DFT (r2SCAN) run on (32-52) twin boundary of WC-structured MoP (remark: not checked against measurements) finished: work of separation from the relaxed surface energies of the pristine crystal = 3.28 J m-2, bulk W_sep on the GB planes = 4.96 J m-2
DFT (r2SCAN) run on monoclinic hafnium oxide, complex formed by substitutional nitrogen on the oxygen site and substitutional aluminum on the hafnium site, charge +2, on the O site with 3 Hf at 2.04 to 2.14 Å, atom: Hf with 6 O at 2.03 to 2.22 Å and 1 N at 2.43 Å, 2.2 Å from the defect finished: ground-state q_Bader(Hf) = 2.60 e, Hf Bader charge variation ΔQ with respect to the perfect lattice = -0.05 e
ωB97M(2)//ωB97M-V run on the gas-phase reaction Ni(dmap)2 → NiH(dmap) + CH3N(CH3)CH2C(CH3)O, dmap: 1-dimethylamino-2-propoxide (remark: the same calculation in ωB97M-V missed its lab check on main-group barriers; the saddle lies below the separated products; a ground state's spin is unsure; the products need a change of spin) finished: activation enthalpy at 298 K (one step) = 176.2 kJ/mol
PBE0-D3(BJ) run on gas-phase reaction TaF4(OiPr) → TaF4(OH) + propene finished: magnitude of the imaginary frequency at the transition state = 616 cm^-1, d_TS(C-H), breaking bond = 1.173 Å, d_TS(O-C), breaking bond = 2.497 Å, O-H distance of the forming bond at the TS = 1.713 Å
r2SCAN+rVV10 run on vacancy-compensated Ba-doped Pca2₁ Hf0.5Zr0.5O2, Ba on 3.12% of cation sites and vacancies on 1.56% of O sites, stress-free, one quasi-random Zr16Hf15BaO63 cell, single domain, axis 1 the long one and 3 along the polarization as counted from fluorite (remark: not checked against measurements) finished: e33 = -1.51 C/m2, e31 = -1.59 C/m2, e32 = -1.80 C/m2, e15 = -0.25 C/m2, e24 = 0.60 C/m2
optB88-vdW//rev-vdW-DF2 run on *CH3N(C)CH2C(CH2)O + *O → *CH3N(C)CH2C(CH)O + *OH on Ni(111) (remark: the same calculation in rev-vdW-DF2 missed its lab check) finished: activation energy relative to the separately adsorbed reactants = 1.26 eV
DFT (r2SCAN) run on amorphous InGaZnO_x (In/Ga/Zn molar ratio 3/1/2), O atom (neighbours Ga at 1.86 Å (which has 4 O), Ga at 1.88 Å (4 O), Ga at 1.89 Å (3 O); 3.09 Å from the defect) at an O vacancy holding one H (charge 0; as H on metal; the missing O was bonded to 3 In and 1 Ga; nearest metals Zn at 1.7 Å, Ga at 1.8 Å, In at 2.5 Å, Zn at 2.9 Å and Zn at 3.5 Å) (remark: not checked against measurements; a learned potential made the glass; this form is never the stable one in HSE06) finished: one-third of the trace of the ¹⁷O hyperfine tensor = -62.5 MHz, ¹⁷O hyperfine principal value (smallest in magnitude) = -53.2 MHz, intermediate-magnitude principal value of the ¹⁷O hyperfine tensor = -53.6 MHz, principal ¹⁷O HFCC (largest in magnitude) = -80.6 MHz
DD-PBE0 on HSE06 geometries run on wurtzite AlN (space group P63mc), vacancy of Al next to a vacancy of N, charge -1, spin 1/2, about Cs symmetry, nucleus: Al with 3 N at 1.82 to 1.84 Å, 3.37 Å from the atom with the most spin (remark: the isotropic part lacks core polarization) finished: isotropic hyperfine parameter a for ²⁷Al = 25.5 MHz, ²⁷Al anisotropic hyperfine constant b (A∥ = a + 2b) = 10.2 MHz
transition-state theory on PBE0-D3(BJ) with Lindemann falloff run on gas-phase reaction Al(C2H5)2Cl → AlH(C2H5)Cl + C2H4 (remark: the same calculation in ωB97M-V missed its lab check on main-group rates; the saddle lies below the separated products) finished: common logarithm of the gas-phase rate coefficient in s⁻¹ at 300 °C, N2 pressure 100 Pa = 0.5
transition-state theory on r2SCAN+rVV10 run on W(110) at a terrace loading of 0.9 F/nm², etch step *WOF3 + *F → WOF4(g) (the W is an adatom, and takes F from the terrace), 1.13 nm² cell (remark: not checked against measurements; a higher saddle may lie on the way; the products lie above the transition state) finished: log10(k/s⁻¹) for barrier crossing at 25 °C = -2.5, log10(k/s⁻¹) for barrier crossing at 250 °C = 3.9, log10(k/s⁻¹) for barrier crossing at 600 °C = 7.3
HSE06 on r2SCAN geometries run on amorphous form of InGaZnO4, Ga atom (bonded to 5 O; 2.67 Å from the defect) at interstitial H (charge -1; as H on metal; nearest metals In at 2.1 Å, In at 2.1 Å, Zn at 2.7 Å, Ga at 2.7 Å and In at 2.7 Å) (remark: such values missed their lab check; a learned potential made the glass; usually not the lowest form at this charge) finished: quadrupole interaction constant C_Q of the ⁷¹Ga nucleus = 21.9 MHz
DFT (r2SCAN) run on V_O near the a-Al2O3/a-InGa3Zn2O8 interface, 2.4 Å into the amorphous InGa3Zn2O8 from interface 1, at a site bonded to 2 Ga + 2 Zn (remark: one site in one model; a metastable level in HSE06; the glass itself may hold the carrier; includes a wider rearrangement of the stack; not converged with the cell's size; the same calculation in HSE06 missed its lab check) finished: E_t − E_v (+1/0), a-InGa3Zn2O8 = 1.51 eV
DD-PBE0 on HSE06 geometries run on alpha-Al2O3 (space group R-3c), C on O's site next to N on O's site, charge +1, spin 1, about C1 symmetry, nucleus: Al with 5 O at 1.84 to 2.00 Å and 1 C at 2.14 Å, 2.14 Å from the atom with the most spin (remark: the ground state is unsure; the isotropic part lacks core polarization) finished: isotropic hyperfine parameter a for ²⁷Al = 56.8 MHz, ²⁷Al anisotropic hyperfine constant b (A∥ = a + 2b) = 6.53 MHz
rev-vdW-DF2//r2SCAN+rVV10 run on O2 on an a-SiO2 surface with an OH density of 4.1 nm⁻², coverage 0.69 per nm², intact (remark: the same calculation in r2SCAN+rVV10 missed its lab check; one small patch, and a learned potential made the glass; the surface is metastable, as it has a lower form) finished: adsorption energy, defined as E(adsorbate/surface) − E(surface) − E(free adsorbate) = -0.18 eV
rev-vdW-DF2 run on Al(CH3)2Br adsorbed on the (110) facet of Al3Ta with Al as the terminating layer (remark: this method missed its lab check) finished: energy of adsorption (negative = exothermic) = -1.56 eV, formation energy w.r.t. Al(s) + HBr(g) + CH4(g) + H2(g) = -1.40 eV
r2SCAN-D4/SMD//B3LYP-D4 run on the aqueous cleavage of the Si-N bond of Si(NHSiH3)(NH2)2-NH2 (a cluster model of silicon nitride) by HF2⁻, 3 further explicit waters, etchant at 1 mol/L, associative path (remark: this method missed its lab check; ωB97M-V's Si-N barriers are far below those from measured etch rates) finished: Δ‡G at 25 °C (greatest increase from the reactants or any preceding local minimum) = 22.1 kJ/mol, log10(k_Eyring/s⁻¹) per bond at 25 °C with 1 mol/L etchant = 8.9
optB88-vdW on rev-vdW-DF2 geometries run on clean Cu(111), ordered monolayer of the carboxylic acid C13H26O2 (R-COOH → RCOO* + ½ H2, R = dodecyl), 4.55 molecules per nm², 1 per cell (remark: not checked against measurements) finished: energy of reaction per attached molecule starting from the unfunctionalised substrate and the gas (negative if downhill) = -2.08 eV
ωB97M-V//ωB97X-D3(BJ) run on gaseous SiH3SiH, name: silylsilylene (remark: not checked against measurements) finished: EA_v = 1.38 eV, electron affinity (adiabatic) = 1.53 eV, vertical detachment energy of the anion = 1.61 eV
r2SCAN-D4//ωB97X-D3(BJ) run on reaction SnCl2Br(g) + e⁻ → SnCl2⁺(g) + Br(g) + 2e⁻ (remark: not checked against measurements) finished: E_th (thermochemical, 0 K) = 11.36 eV
DFT (PBEsol) run on the Zr adatom on Al/Zr-terminated L12 Zr3Al(111), ideal cut (remark: not checked against measurements) finished: effective energy of formation at 300 °C with respect to the bulk stoichiometric crystal = 1.08 eV
r2SCAN-D4//ωB97X-D3(BJ) run on gaseous ClO3, name: chlorine trioxide (remark: this method's mean absolute error is over its lab check's limit) finished: electron affinity (adiabatic) = 3.76 eV
B2GP-PLYP-D3(BJ)//ωB97X-D3(BJ) run on reaction TaHF(g) + e⁻ → TaF⁺(g) + H(g) + 2e⁻ (remark: not checked against measurements; a ground state's spin is unsure) finished: E_th (thermochemical, 0 K) = 10.32 eV
r2SCAN+rVV10//rev-vdW-DF2 run on SiHF* → SiH* + F* on Rh(211) (remark: the same calculation in rev-vdW-DF2 missed its lab check; the slab's lower magnetic state isn't used) finished: activation energy from the adsorbed reactant = 1.30 eV
DFT (LDA) run on wurtzite AlN with Be on 25% of the cation sites and Si on 25% of the cation sites, stress-free, one quasi-random Al24Be12Si12N48 cell (remark: the same calculation in r2SCAN+rVV10 missed its lab check) finished: thickness coupling coefficient kt² = 4.5 %